Simulation summary

According to hybrid DFT (HSE06), the Nb-Ir compound NbIr5 (Cmmm, No. 65) has a calculated bandgap energy of 0.00 eV.
At the DFT (r2SCAN) level, the scandium gold nitride Sc3AuN (C2/c, No. 15) shows a mass per unit volume of 6.82 g/cc.
At the DFT (r2SCAN) level, manganese (Mn) (I-43m, No. 217) shows a Mn 3d PDOS per atom integrated over occupied states of 5.6 and a DOS-weighted average of E − E_F over occupied Mn 3d states of -3.18 eV.
At the DFT (r2SCAN) level, ScSeO4 (Pc, No. 7) shows a calculated bandgap energy of 3.76 eV.
According to DFT (r2SCAN), IrPdZnSn (I-4m2) has a ΔH_f of -0.31 eV/atom.
According to DFT (r2SCAN), LiBaInF6 (P-31c) has a F 2p PDOS per atom integrated over occupied states of 5.7 and a band center ε_2p − E_VBM of occupied F states of -0.93 eV.
At the hybrid DFT (HSE06) level, ε-iron oxyhydroxide shows a calculated bandgap energy of 3.23 eV.
At the DFT (r2SCAN) level, the ytterbium iridium germanide YbIrGe3 (I4mm, No. 107) shows an unscreened intraband plasma energy of 3.55 eV, a lowest bare plasma energy over all polarisations of 3.31 eV, a position of the lowest plasmon resonance of 17.54 eV, a localised surface plasmon Q factor (−ε_1/ε_2) for 633 nm light of 0.36, a fraction of incident sunlight absorbed by an opaque specimen of 42 % and a luminous transmittance T_lum for a 10 nm thin film of 28 %.
According to hybrid DFT (HSE06), the samarium ytterbium selenide SmYbSe3 (Cmcm, No. 63) (remark: 4f levels left out) has a calculated bandgap energy of 1.01 eV.
According to DFT (r2SCAN), the hafnium palladium silicide HfPdSi (Pnma, No. 62) has a Bader volume averaged over Hf sites of 13.7 Å³, a Bader volume averaged over Pd sites of 18.1 Å³ and a Bader volume averaged over Si sites of 16.3 Å³.
At the r²SCAN+rVV10 level, the rubidium indium neptunium bromide RbIn2NpBr6 (R3, No. 146) shows a calculated minimum vertical gap between the valence and conduction bands of 1.92 eV and a calculated E_g (with SOC) of 1.86 eV.
At the DFT (r2SCAN) level, the Mn-Cu-Zn compound MnCu8Zn2 (P-1, No. 2) shows a stiffness coefficient c45 of 21.4 GPa, a stiffness coefficient c46 of 15.8 GPa and a stiffness coefficient c56 of 4.2 GPa.
According to DFT (r2SCAN), the cesium potassium yttrium fluoride Cs2KYF6 (Fm-3m, No. 225) has a m_e* (DOS) of 0.48 m0, an effective density of states in the conduction band at 300 K of 8.4e+18 per cm³, an energy separation to the next conduction band of 1.08 eV, a hole effective mass m_h* of 11 m0, a density of states effective mass of holes of 29 m0 and an effective valence band density of states (300 K) of 3.9e+21 per cm³.
At the r²SCAN+rVV10 level, the potassium protactinium neptunium sulfide K4PaNp3S8 (R-3m, No. 166) shows a mean net atomic charge of K from Bader analysis of 0.80 e, a mean net atomic charge of Pa from Bader analysis of 2.13 e, a mean net atomic charge of Np from Bader analysis of 1.81 e and a mean net atomic charge of S from Bader analysis of -1.34 e.
According to DFT (r2SCAN), the Y-Pt-Ag compound YPt8Ag3 (R3m, No. 160) has a Bader volume averaged over Y sites of 14.0 Å³, a Bader volume averaged over Pt sites of 18.2 Å³ and a Bader volume averaged over Ag sites of 16.8 Å³.
According to DFT (r2SCAN), π-phase Cr3Ni2N has a relative change in magnetic moment per unit volumetric strain, (dM/M)/(dV/V) of 1.91 and a bulk modulus under hydrostatic loading of 155 GPa.